Relaxed structures from a DFT study of an O vacancy near the interface of monoclinic ZrO2(001) on amorphous SiO2

They can include metastable forms and reference structures, such as a clean host or a free molecule. Learned potentials proposed many of the starting structures, and made any amorphous part.

A periodic cell (O177Si39Zr50, charge +1, net moment 1 μB), relaxed in HSE06:
266
Lattice="11.5549 0 0 0.1303 11.6515 0 0 0 26.6745" pbc="T T T"
O 0.709 4.152 0.027
O 10.675 1.894 0.125
O 2.95 8.735 0.109
O 8.086 8.892 0.117
O 3.547 11.404 0.111
O 1.309 6.808 0.213
O 6.335 4.185 0.349
O 2.859 2.281 0.539
O 9.822 5.325 0.501
O 0.649 9.382 0.528
O 7.566 0.25 0.692
O 5.489 7.101 0.817
Zr 5.804 11.474 0.757
Zr 10.142 9.08 1.004
Zr 3.576 6.881 1.053
Zr 0.868 2.25 1.267
Zr 7.931 4.502 1.288
Zr 9.258 0.788 1.439
Zr 4.867 3.238 1.447
Zr 0.204 5.642 1.6
Zr 2.486 10.193 1.583
O 3.719 4.941 1.729
Zr 6.927 8.028 1.695
O 1.268 0.325 1.808
O 8.454 2.695 1.855
O 5.999 9.791 1.939
O 10.799 7.412 2.029
O 5.564 1.472 2.416
O 10.257 10.778 2.43
O 7.857 6.211 2.471
O 0.958 3.828 2.553
O 3.37 8.434 2.586
O 8.757 8.72 2.74
O 10.979 1.754 2.773
O 1.801 6.328 2.811
O 3.979 11.047 2.794
O 6.418 4.031 2.864
O 3.621 2.892 3.249
O 10.459 5.161 3.225
O 8.261 0.562 3.322
O 1.323 9.828 3.297
O 5.992 7.639 3.521
Zr 0.269 0.009 3.705
Zr 7.26 2.302 3.749
Zr 2.694 4.655 3.739
Zr 9.629 7.029 3.748
Zr 4.949 9.429 3.795
Zr 4.051 1.073 4.059
Zr 8.79 10.387 4.128
Zr 10.987 3.391 4.186
Zr 6.417 5.735 4.207
Zr 1.829 8.01 4.169
O 2.006 0.793 4.437
O 8.982 3.061 4.548
O 4.407 5.428 4.496
O 6.768 10.104 4.506
O 11.373 7.606 4.599
O 5.938 1.34 5.071
O 1.348 3.682 5.118
O 8.315 5.993 5.136
O 10.665 10.659 5.071
O 3.703 8.335 5.182
O 11.302 1.482 5.376
O 6.717 3.807 5.429
O 2.14 6.125 5.434
O 9.092 8.45 5.407
O 4.478 10.812 5.379
O 3.656 2.081 5.925
O 1.409 9.054 5.942
O 10.615 4.439 5.974
O 8.386 11.409 5.951
O 6.038 6.652 6.077
Zr 1.647 1.75 6.335
Zr 6.38 11.052 6.348
Zr 8.589 4.089 6.399
Zr 3.998 6.41 6.421
Zr 10.981 8.686 6.397
Zr 10.012 0.428 6.746
Zr 5.388 2.781 6.754
Zr 0.808 5.113 6.821
Zr 7.791 7.414 6.823
Zr 3.165 9.742 6.78
O 6.816 9.204 7.146
O 2.199 11.546 7.077
O 9.089 2.267 7.186
O 4.44 4.581 7.18
O 11.445 6.915 7.276
O 6.265 1.07 7.691
O 1.674 3.395 7.739
O 10.979 10.373 7.669
O 8.649 5.717 7.793
O 4.047 8.034 7.793
O 0.141 1.291 7.996
O 7.117 3.649 8.035
O 4.863 10.601 7.972
O 2.502 5.961 8.069
O 9.465 8.255 8.079
O 8.897 0.086 8.544
O 2.036 9.384 8.529
O 4.321 2.46 8.57
O 11.251 4.747 8.648
O 6.73 7.096 8.715
Zr 1.119 11.208 8.931
Zr 7.997 1.893 8.956
Zr 3.364 4.251 9.02
Zr 5.735 8.884 8.993
Zr 10.328 6.57 9.126
Zr 4.744 0.614 9.32
Zr 0.164 2.929 9.416
Zr 9.453 9.926 9.392
Zr 7.171 5.26 9.468
Zr 2.515 7.629 9.488
O 2.74 0.258 9.709
O 7.463 9.608 9.785
O 9.728 2.438 9.939
O 5.155 4.938 9.909
O 0.541 7.17 9.959
O 11.331 10.237 10.228
O 6.63 0.869 10.291
O 2.029 3.222 10.342
O 9.027 5.408 10.414
O 4.446 7.817 10.422
O 0.489 1.002 10.608
O 7.412 3.321 10.575
O 5.198 10.314 10.563
O 2.871 5.647 10.666
O 9.782 7.966 10.789
O 4.35 1.641 11.106
O 2.119 8.93 11.131
O 9.029 11.062 11.173
O 11.333 3.917 11.291
Zr 2.342 1.227 11.586
Zr 9.284 3.667 11.643
O 6.758 6.204 11.577
Zr 4.752 5.98 11.668
Zr 7.115 10.566 11.664
Zr 6.169 2.241 11.828
Zr 0.1 8.336 11.756
Zr 10.693 0.002 11.877
Zr 3.864 9.559 11.93
Zr 1.561 4.645 12.066
O 7.592 8.869 12.449
O 3.02 11.239 12.378
O 5.03 3.894 12.529
Zr 8.448 7.126 12.497
O 1.457 6.943 12.591
O 11.063 9.932 12.721
O 7.233 0.709 12.927
O 9.675 1.668 12.885
O 2.562 2.934 12.908
O 3.997 7.799 13.038
O 7.661 3.113 13.089
O 9.414 5.011 13.131
O 5.466 10.637 13.136
O 0.644 0.619 13.238
O 3.297 5.466 13.295
O 10.54 7.15 13.272
Si 4.025 3.152 13.59
Si 2.713 6.953 13.607
O 4.777 1.636 13.657
Si 8.272 1.738 13.704
O 0.458 4.851 13.669
Si 10.659 5.644 13.978
Si 5.011 0.083 14.28
O 1.549 9.866 14.301
O 8.056 7.023 14.468
Si 0.756 11.316 14.529
O 3.98 3.644 15.085
O 2.276 7.449 15.087
O 10.806 11.022 15.115
O 3.877 11.216 15.1
O 8.165 1.712 15.328
O 6.108 0.258 15.439
O 10.481 5.417 15.573
Si 1.602 8.843 15.572
O 9.027 9.1 15.748
O 1.419 0.319 15.803
Si 8.23 7.683 15.917
O 11.629 8.704 16.06
Si 10.422 9.801 16.121
Si 6.864 1.389 16.291
Si 2.863 11.181 16.338
O 5.956 2.724 16.554
Si 4.568 3.582 16.572
O 6.801 7.906 16.624
O 2.497 9.628 16.68
O 4.723 5.123 17.023
Si 10.271 5.823 17.115
O 8.996 6.8 17.063
O 3.411 2.902 17.462
O 3.322 0.263 17.637
O 10.334 10.395 17.606
O 7.198 0.738 17.732
O 11.57 6.611 17.661
O 4.525 7.721 17.713
Si 6.008 8.375 17.93
O 6.248 9.965 18.018
Si 4.076 6.194 18.052
O 10.074 4.612 18.216
O 2.485 6.068 18.179
Si 2.984 1.661 18.383
O 1.418 1.696 18.751
Si 7.025 11.17 18.776
Si 1.07 6.434 18.855
Si 10.083 10.691 19.156
O 6.44 7.806 19.414
O 8.473 10.765 19.406
O 10.717 0.41 19.534
O 4.711 5.804 19.492
O 3.922 1.748 19.683
Si 10.698 4.383 19.719
O 1.21 7.788 19.708
O 0.506 5.261 19.823
Si 0.308 1.476 19.913
O 5.988 11.572 19.952
O 11.074 2.868 20.095
O 10.76 9.514 20.053
Si 5.912 6.538 20.252
O 7.145 5.535 20.457
O 1.766 10.201 20.503
Si 0.655 9.011 20.577
Si 4.76 0.827 20.697
O 9.642 4.86 20.863
O 1.124 0.988 21.25
O 3.762 11.65 21.546
O 5.674 1.823 21.578
Si 8.222 5.066 21.56
Si 2.162 11.327 21.61
O 5.259 6.865 21.747
O 0.535 8.573 22.14
O 7.621 3.669 22.185
O 5.056 4.244 22.303
Si 6.163 3.03 22.479
O 8.269 6.245 22.697
Si 5.057 5.742 22.875
O 1.737 10.702 23.066
Si 0.775 9.436 23.487
O 6.1 2.474 23.998
O 6.086 5.94 24.072
Si 7.525 6.704 24.069
O 10.916 9.934 24.062
O 7.256 8.263 24.324
O 10.274 0.741 24.441
O 1.888 4.756 24.355
O 11.512 3.002 24.477
O 8.423 10.52 24.591
O 3.614 1.443 24.703
O 1.396 8.508 24.66
Si 3.358 5.125 24.841
O 10.946 5.539 24.803
Si 9.949 10.896 24.901
Si 4.907 2.377 25.054
Si 0.482 4.398 25.105
O 4.26 3.871 25.209
Si 11.278 1.641 25.289
O 8.362 6.09 25.301
Si 7.424 9.508 25.382
O 1.201 1.043 25.741
O 3.594 6.381 25.704
Si 9.892 6.249 25.816
O 6.09 10.28 25.821
Si 2.823 1.073 26.08
O 10.329 7.754 26.086
Si 1.453 8.307 26.26
O 5.352 1.819 26.498
O 10.107 10.869 26.517

A periodic cell (O177Si39Zr50), relaxed in HSE06:
266
Lattice="11.5549 0 0 0.1303 11.6515 0 0 0 26.6745" pbc="T T T"
O 0.701 4.149 0.042
O 10.658 1.902 0.127
O 2.937 8.734 0.112
O 8.082 8.908 0.122
O 3.535 11.403 0.11
O 1.263 6.818 0.235
O 6.31 4.176 0.352
O 9.816 5.33 0.528
O 0.639 9.39 0.526
O 2.851 2.269 0.565
O 7.563 0.273 0.668
Zr 5.806 11.488 0.699
O 5.529 7.096 0.792
Zr 3.608 6.848 0.974
Zr 10.135 9.081 0.997
Zr 0.858 2.258 1.263
Zr 7.906 4.518 1.279
Zr 9.251 0.801 1.432
Zr 4.828 3.236 1.416
Zr 0.195 5.64 1.598
Zr 2.475 10.189 1.583
Zr 6.92 8.054 1.693
O 1.249 0.325 1.817
O 3.714 4.952 1.774
O 8.439 2.71 1.855
O 5.967 9.811 1.923
O 10.78 7.419 2.038
O 5.548 1.486 2.405
O 10.24 10.791 2.431
O 7.847 6.224 2.477
O 0.945 3.825 2.563
O 3.349 8.446 2.593
O 8.744 8.733 2.746
O 10.962 1.761 2.775
O 1.76 6.323 2.845
O 3.944 11.054 2.815
O 6.407 4.049 2.866
O 10.446 5.166 3.242
O 8.238 0.569 3.314
O 3.598 2.89 3.252
O 1.296 9.827 3.299
O 5.971 7.646 3.515
Zr 0.256 0.011 3.696
Zr 7.238 2.314 3.733
Zr 2.686 4.664 3.737
Zr 9.618 7.033 3.743
Zr 4.921 9.433 3.783
Zr 4.037 1.08 4.048
Zr 8.774 10.399 4.119
Zr 10.974 3.397 4.181
Zr 6.403 5.746 4.196
Zr 1.82 8.011 4.156
O 1.989 0.797 4.446
O 4.398 5.428 4.516
O 6.753 10.106 4.503
O 8.966 3.061 4.55
O 11.359 7.612 4.606
O 5.922 1.342 5.067
O 1.331 3.682 5.128
O 8.299 5.991 5.14
O 10.647 10.66 5.073
O 3.691 8.332 5.187
O 11.285 1.482 5.381
O 6.701 3.807 5.432
O 9.077 8.449 5.414
O 4.464 10.808 5.386
O 2.131 6.125 5.451
O 3.643 2.084 5.93
O 1.398 9.057 5.946
O 8.372 11.416 5.95
O 10.602 4.438 5.984
O 6.028 6.663 6.08
Zr 1.633 1.752 6.329
Zr 6.366 11.051 6.338
Zr 8.575 4.089 6.39
Zr 3.989 6.41 6.421
Zr 10.971 8.685 6.391
Zr 9.999 0.426 6.739
Zr 5.376 2.78 6.747
Zr 0.797 5.111 6.817
Zr 7.782 7.414 6.818
Zr 3.153 9.741 6.776
O 2.187 11.546 7.083
O 9.077 2.266 7.189
O 4.434 4.582 7.191
O 6.809 9.207 7.154
O 11.433 6.914 7.281
O 6.254 1.072 7.69
O 1.667 3.396 7.747
O 10.968 10.376 7.67
O 8.639 5.719 7.795
O 4.037 8.037 7.799
O 0.13 1.293 8.001
O 7.108 3.651 8.038
O 4.855 10.601 7.977
O 2.494 5.962 8.079
O 9.457 8.255 8.088
O 8.883 0.083 8.546
O 2.026 9.383 8.536
O 4.312 2.459 8.575
O 11.242 4.745 8.655
O 6.719 7.094 8.722
Zr 1.109 11.207 8.928
Zr 7.987 1.892 8.951
Zr 3.356 4.25 9.02
Zr 5.726 8.883 8.991
Zr 10.318 6.567 9.125
Zr 4.737 0.613 9.316
Zr 0.156 2.928 9.415
Zr 9.445 9.928 9.389
Zr 7.165 5.256 9.463
Zr 2.508 7.627 9.486
O 2.732 0.256 9.711
O 7.458 9.599 9.794
O 9.719 2.434 9.942
O 5.151 4.936 9.918
O 0.534 7.168 9.962
O 11.32 10.231 10.229
O 6.622 0.863 10.291
O 2.02 3.216 10.348
O 9.017 5.395 10.412
O 4.437 7.812 10.428
O 0.481 0.995 10.612
O 7.401 3.315 10.577
O 5.191 10.308 10.566
O 2.865 5.639 10.672
O 9.775 7.95 10.805
O 4.344 1.636 11.109
O 2.11 8.923 11.139
O 9.022 11.057 11.177
O 11.326 3.913 11.294
Zr 2.336 1.22 11.583
Zr 9.276 3.665 11.639
O 6.754 6.206 11.599
Zr 4.749 5.976 11.672
Zr 7.108 10.558 11.664
Zr 6.163 2.233 11.827
Zr 0.092 8.324 11.76
Zr 3.855 9.551 11.93
Zr 10.818 11.644 11.88
Zr 1.558 4.635 12.066
O 3.015 11.232 12.38
O 5.026 3.885 12.536
Zr 8.442 7.126 12.522
O 7.593 8.871 12.468
O 1.451 6.933 12.595
O 11.057 9.922 12.724
O 7.226 0.702 12.926
O 9.672 1.656 12.887
O 2.558 2.925 12.911
O 3.989 7.794 13.044
O 7.658 3.104 13.091
O 9.409 5.005 13.136
O 5.46 10.626 13.138
O 0.639 0.609 13.244
O 3.293 5.459 13.301
O 10.538 7.141 13.288
Si 4.02 3.139 13.595
Si 2.707 6.944 13.611
O 4.773 1.624 13.658
Si 8.268 1.728 13.703
O 0.455 4.839 13.67
Si 10.657 5.631 13.984
Si 5.006 0.072 14.281
O 1.543 9.856 14.307
O 8.063 7.025 14.498
Si 0.752 11.307 14.536
O 3.972 3.621 15.092
O 2.267 7.44 15.09
O 10.801 11.013 15.119
O 3.871 11.208 15.101
O 8.164 1.694 15.326
O 6.106 0.242 15.438
O 10.485 5.391 15.578
Si 1.597 8.834 15.579
O 1.416 0.308 15.81
O 9.018 9.103 15.782
Si 8.244 7.671 15.956
O 11.623 8.697 16.068
Si 10.421 9.799 16.136
Si 6.865 1.369 16.293
Si 2.862 11.173 16.345
O 5.961 2.708 16.549
Si 4.575 3.568 16.577
O 6.826 7.851 16.691
O 2.495 9.619 16.684
O 4.732 5.111 17.01
Si 10.307 5.805 17.124
O 9.048 6.801 17.082
O 3.428 2.886 17.477
O 3.333 0.251 17.64
O 11.622 6.58 17.648
O 10.356 10.407 17.615
O 7.201 0.715 17.73
O 4.538 7.7 17.736
Si 6.022 8.341 17.989
O 6.281 9.933 18.027
Si 4.11 6.167 18.076
O 10.107 4.596 18.224
O 2.518 6.042 18.209
Si 3.013 1.645 18.404
O 1.447 1.68 18.772
Si 7.04 11.148 18.785
Si 1.1 6.419 18.867
Si 10.105 10.693 19.168
O 8.495 10.764 19.413
O 4.764 5.749 19.488
O 6.406 7.801 19.487
O 10.738 0.409 19.55
O 3.96 1.728 19.694
Si 10.716 4.378 19.739
O 1.224 7.787 19.701
O 0.521 5.261 19.839
Si 0.335 1.47 19.935
O 5.998 11.539 19.953
O 11.108 2.863 20.108
O 10.784 9.512 20.054
Si 5.894 6.513 20.336
O 7.176 5.56 20.508
O 1.79 10.195 20.511
Si 0.678 9.006 20.582
Si 4.8 0.816 20.721
O 9.656 4.848 20.867
O 1.147 0.975 21.269
O 5.744 1.781 21.589
Si 8.245 5.055 21.598
Si 2.191 11.316 21.625
O 3.789 11.642 21.56
O 5.187 6.819 21.782
O 0.547 8.571 22.143
O 7.672 3.639 22.199
O 5.111 4.223 22.217
Si 6.184 3.039 22.472
O 8.36 6.223 22.738
Si 4.917 5.682 22.938
O 1.763 10.686 23.076
Si 0.786 9.43 23.493
O 6.074 2.494 23.999
O 6.126 5.874 24.014
Si 7.521 6.653 24.07
O 10.932 9.95 24.06
O 1.875 4.808 24.346
O 7.269 8.226 24.33
O 10.273 0.75 24.443
O 11.524 3.016 24.487
Si 3.42 5.216 24.64
O 8.435 10.5 24.578
O 3.591 1.45 24.701
O 1.387 8.496 24.668
O 10.935 5.534 24.83
Si 9.953 10.901 24.898
Si 4.863 2.435 25.04
Si 0.515 4.42 25.107
O 4.191 3.888 25.243
Si 11.273 1.659 25.29
O 8.342 6.071 25.343
Si 7.433 9.483 25.362
O 1.189 1.053 25.765
Si 9.877 6.239 25.83
O 3.543 6.331 25.755
O 6.101 10.272 25.794
Si 2.819 1.08 26.081
O 10.304 7.755 26.094
Si 1.441 8.302 26.269
O 5.32 1.821 26.478
O 10.102 10.876 26.515
